Computed values

1. Fe₂CoPt₉ (space group P4/mmm): r2SCAN Fe 3d partial density of states at the Fermi level per eV per Fe atom 0.38, Co 3d partial density of states at the Fermi level per eV per Co atom 0.45, Pt 5d partial density of states at the Fermi level per eV per Pt atom 0.81
2. BaCa₄Si₃ (space group P4/mmm): r2SCAN Ba 5d partial density of states at the Fermi level per eV per Ba atom 0.28, Ca 3d partial density of states at the Fermi level per eV per Ca atom 0.39, Si 3p partial density of states at the Fermi level per eV per Si atom 0.47
3. BaCaMg2Si2 (space group P-3m1): r2SCAN Ba 5d partial density of states at the Fermi level per eV per Ba atom 0.22, Ca 3d partial density of states at the Fermi level per eV per Ca atom 0.068, Si 3p partial density of states at the Fermi level per eV per Si atom 0.10
4. Pd₆ZnSi (space group I4/mmm): r2SCAN Pd 4d partial density of states at the Fermi level per eV per Pd atom 0.41, Zn 3d partial density of states at the Fermi level per eV per Zn atom 0.010, Si 3p partial density of states at the Fermi level per eV per Si atom 0.47